Crystal & Symmetry & Case & Theory & Result \\
\hline
ordered Sn$_{0.5}$Ge$_{0.5}$O$_2$ & P2/c, monoclinic & temperature: 300, bands: hse06, carriers: electrons, doping: 19 & AMSET (r2SCAN's bands fitted to HSE06's, with spin-orbit coupling) & Seebeck coefficient calculated with AMSET at room temperature and an electron concentration of 10¹⁹ cm⁻³ -105 μV/K; AMSET-calculated power factor (PF) at room temperature, maximised over electron concentration 3.7 μW/(cm K²); maximum n-type power factor along the best axis at room temperature (AMSET) 3.8 μW/(cm K²); AMSET n-type PF_best/PF_worst at room temperature and the optimal doping for the best axis 1.1; maximum n-type thermoelectric figure of merit at room temperature for an assumed κ$_L$ 0.10 \\
strontium zinc antimonide (SrZn$_2$Sb$_2$) & Pnma, orthorhombic & temperature: 300, bands: hse06, carriers: electrons, doping: 19 & AMSET without the carriers' screening of phonons (r2SCAN's bands fitted to HSE06's, with spin-orbit coupling) & Seebeck coefficient calculated with AMSET at room temperature and an electron concentration of 10¹⁹ cm⁻³ -276 μV/K; AMSET-calculated power factor (PF) at room temperature, maximised over electron concentration 26.5 μW/(cm K²); maximum n-type power factor along the best axis at room temperature (AMSET) 42.4 μW/(cm K²); AMSET n-type PF_best/PF_worst at room temperature and the optimal doping for the best axis 2.6; maximum n-type thermoelectric figure of merit at room temperature for an assumed κ$_L$ 0.50 \\
CuHg2AlTe4 & Pmn21 & temperature: 300, bands: hse06, carriers: electrons, doping: 19 & AMSET without the carriers' screening of phonons (r2SCAN's bands fitted to HSE06's, with spin-orbit coupling) & Seebeck coefficient calculated with AMSET at room temperature and an electron concentration of 10¹⁹ cm⁻³ -61 μV/K; AMSET-calculated power factor (PF) at room temperature, maximised over electron concentration 3.5 μW/(cm K²); maximum n-type power factor along the best axis at room temperature (AMSET) 4.2 μW/(cm K²); AMSET n-type PF_best/PF_worst at room temperature and the optimal doping for the best axis 1.3; maximum n-type thermoelectric figure of merit at room temperature for an assumed κ$_L$ 0.10 \\
KInSb4 & Fdd2 & temperature: 300, bands: hse06, carriers: electrons, doping: 19 & AMSET without the carriers' screening of phonons (r2SCAN's bands fitted to HSE06's, with spin-orbit coupling) & Seebeck coefficient calculated with AMSET at room temperature and an electron concentration of 10¹⁹ cm⁻³ -170 μV/K; AMSET-calculated power factor (PF) at room temperature, maximised over electron concentration 15.8 μW/(cm K²); maximum n-type power factor along the best axis at room temperature (AMSET) 23.4 μW/(cm K²); AMSET n-type PF_best/PF_worst at room temperature and the optimal doping for the best axis 2.7; maximum n-type thermoelectric figure of merit at room temperature for an assumed κ$_L$ 0.28 \\
Sr2CuBi & Fm-3m & temperature: 300, bands: hse06, carriers: electrons, doping: 19 & AMSET without the carriers' screening of phonons (r2SCAN's bands fitted to HSE06's, with spin-orbit coupling) & Seebeck coefficient calculated with AMSET at room temperature and an electron concentration of 10¹⁹ cm⁻³ -310 μV/K; AMSET-calculated power factor (PF) at room temperature, maximised over electron concentration 164.9 μW/(cm K²); maximum n-type power factor along the best axis at room temperature (AMSET) 164.9 μW/(cm K²); AMSET n-type PF_best/PF_worst at room temperature and the optimal doping for the best axis 1.0 \\
BaSnGeSbAs & P4$_2$, tetragonal & temperature: 300, bands: hse06, carriers: electrons, doping: 19 & AMSET without the carriers' screening of phonons (r2SCAN's bands fitted to HSE06's, with spin-orbit coupling) & Seebeck coefficient calculated with AMSET at room temperature and an electron concentration of 10¹⁹ cm⁻³ -269 μV/K; AMSET-calculated power factor (PF) at room temperature, maximised over electron concentration 16.8 μW/(cm K²); maximum n-type power factor along the best axis at room temperature (AMSET) 23.3 μW/(cm K²); AMSET n-type PF_best/PF_worst at room temperature and the optimal doping for the best axis 6.7; maximum n-type thermoelectric figure of merit at room temperature for an assumed κ$_L$ 0.36 \\
copper scandium selenide (Cu$_9$Sc$_5$Se$_{12}$) & P31m, trigonal & temperature: 300, bands: hse06, carriers: electrons, doping: 19 & AMSET without the carriers' screening of phonons (r2SCAN's bands fitted to HSE06's, with spin-orbit coupling) & Seebeck coefficient calculated with AMSET at room temperature and an electron concentration of 10¹⁹ cm⁻³ -377 μV/K; AMSET-calculated power factor (PF) at room temperature, maximised over electron concentration 12.3 μW/(cm K²); maximum n-type power factor along the best axis at room temperature (AMSET) 18.2 μW/(cm K²); AMSET n-type PF_best/PF_worst at room temperature and the optimal doping for the best axis 21.8; maximum n-type thermoelectric figure of merit at room temperature for an assumed κ$_L$ 0.30 \\
Mg$_2$ZnSbAs & P3m1, trigonal & temperature: 300, bands: hse06, carriers: electrons, doping: 19 & AMSET without the carriers' screening of phonons (r2SCAN's bands fitted to HSE06's, with spin-orbit coupling) & Seebeck coefficient calculated with AMSET at room temperature and an electron concentration of 10¹⁹ cm⁻³ -233 μV/K; AMSET-calculated power factor (PF) at room temperature, maximised over electron concentration 21.3 μW/(cm K²); maximum n-type power factor along the best axis at room temperature (AMSET) 21.9 μW/(cm K²); AMSET n-type PF_best/PF_worst at room temperature and the optimal doping for the best axis 1.1; maximum n-type thermoelectric figure of merit at room temperature for an assumed κ$_L$ 0.45 \\
barium magnesium bismuth antimonide (BaMg$_2$BiSb) & P3m1, trigonal & temperature: 300, bands: hse06, carriers: electrons, doping: 19 & AMSET (r2SCAN's bands fitted to HSE06's, with spin-orbit coupling) & Seebeck coefficient calculated with AMSET at room temperature and an electron concentration of 10¹⁹ cm⁻³ -315 μV/K; AMSET-calculated power factor (PF) at room temperature, maximised over electron concentration 44.3 μW/(cm K²); maximum n-type power factor along the best axis at room temperature (AMSET) 61.6 μW/(cm K²); AMSET n-type PF_best/PF_worst at room temperature and the optimal doping for the best axis 6.4; maximum n-type thermoelectric figure of merit at room temperature for an assumed κ$_L$ 0.78 \\
calcium cobalt tin antimonide (CaCo$_4$Sn$_2$Sb$_{10}$) & P1, triclinic & temperature: 300, bands: hse06, carriers: electrons, doping: 19 & AMSET without the carriers' screening of phonons (r2SCAN's bands fitted to HSE06's, with spin-orbit coupling) & Seebeck coefficient calculated with AMSET at room temperature and an electron concentration of 10¹⁹ cm⁻³ -323 μV/K; AMSET-calculated power factor (PF) at room temperature, maximised over electron concentration 65.7 μW/(cm K²); maximum n-type power factor along the best axis at room temperature (AMSET) 89.4 μW/(cm K²); AMSET n-type PF_best/PF_worst at room temperature and the optimal doping for the best axis 2.1; maximum n-type thermoelectric figure of merit at room temperature for an assumed κ$_L$ 0.84 \\
CsCu2NbTe4 & C2 & temperature: 300, bands: hse06, carriers: electrons, doping: 19 & AMSET without the carriers' screening of phonons (r2SCAN's bands fitted to HSE06's, with spin-orbit coupling) & Seebeck coefficient calculated with AMSET at room temperature and an electron concentration of 10¹⁹ cm⁻³ -450 μV/K; AMSET-calculated power factor (PF) at room temperature, maximised over electron concentration 4.8 μW/(cm K²); maximum n-type power factor along the best axis at room temperature (AMSET) 11.3 μW/(cm K²); AMSET n-type PF_best/PF_worst at room temperature and the optimal doping for the best axis 8.1; maximum n-type thermoelectric figure of merit at room temperature for an assumed κ$_L$ 0.13 \\
beryllium hydride (BeH$_2$) & P4$_2$/mnm, tetragonal & temperature: 300, bands: hse06, carriers: electrons, doping: 19 & AMSET (r2SCAN's bands fitted to HSE06's, with spin-orbit coupling) & Seebeck coefficient calculated with AMSET at room temperature and an electron concentration of 10¹⁹ cm⁻³ -361 μV/K; maximum n-type power factor along the best axis at room temperature (AMSET) 82.6 μW/(cm K²); AMSET n-type PF_best/PF_worst at room temperature and the optimal doping for the best axis 1.7 \\
CuTeCl5 & P4/n & temperature: 300, bands: hse06, carriers: electrons, doping: 19 & AMSET without the carriers' screening of phonons (r2SCAN's bands fitted to HSE06's, with spin-orbit coupling) & Seebeck coefficient calculated with AMSET at room temperature and an electron concentration of 10¹⁹ cm⁻³ -282 μV/K; AMSET-calculated power factor (PF) at room temperature, maximised over electron concentration 4.0 μW/(cm K²); maximum n-type power factor along the best axis at room temperature (AMSET) 12.0 μW/(cm K²); AMSET n-type PF_best/PF_worst at room temperature and the optimal doping for the best axis 46.3; maximum n-type thermoelectric figure of merit at room temperature for an assumed κ$_L$ 0.10 \\
MgSb$_2$Te$_2$Se$_2$ & R$\bar{3}$m, rhombohedral & temperature: 300, bands: hse06, carriers: electrons, doping: 19 & AMSET without the carriers' screening of phonons (r2SCAN's bands fitted to HSE06's, with spin-orbit coupling) & Seebeck coefficient calculated with AMSET at room temperature and an electron concentration of 10¹⁹ cm⁻³ -97 μV/K; AMSET-calculated power factor (PF) at room temperature, maximised over electron concentration 3.1 μW/(cm K²); maximum n-type power factor along the best axis at room temperature (AMSET) 18.0 μW/(cm K²); AMSET n-type PF_best/PF_worst at room temperature and the optimal doping for the best axis 1.1; maximum n-type thermoelectric figure of merit at room temperature for an assumed κ$_L$ 0.08 \\
Zn$_2$InSbO$_6$ & R3, rhombohedral & temperature: 300, bands: hse06, carriers: electrons, doping: 19 & AMSET (r2SCAN's bands fitted to HSE06's, with spin-orbit coupling) & Seebeck coefficient calculated with AMSET at room temperature and an electron concentration of 10¹⁹ cm⁻³ -110 μV/K; AMSET-calculated power factor (PF) at room temperature, maximised over electron concentration 3.3 μW/(cm K²); maximum n-type power factor along the best axis at room temperature (AMSET) 3.3 μW/(cm K²); AMSET n-type PF_best/PF_worst at room temperature and the optimal doping for the best axis 1.0; maximum n-type thermoelectric figure of merit at room temperature for an assumed κ$_L$ 0.09 \\
lanthanum iridium tin antimonide (LaIr$_4$Sn$_3$Sb$_9$) & R3, rhombohedral & temperature: 300, bands: hse06, carriers: electrons, doping: 19 & AMSET without the carriers' screening of phonons (r2SCAN's bands fitted to HSE06's, with spin-orbit coupling) & Seebeck coefficient calculated with AMSET at room temperature and an electron concentration of 10¹⁹ cm⁻³ -437 μV/K; AMSET-calculated power factor (PF) at room temperature, maximised over electron concentration 40.9 μW/(cm K²); maximum n-type power factor along the best axis at room temperature (AMSET) 41.0 μW/(cm K²); AMSET n-type PF_best/PF_worst at room temperature and the optimal doping for the best axis 1.0; maximum n-type thermoelectric figure of merit at room temperature for an assumed κ$_L$ 0.73 \\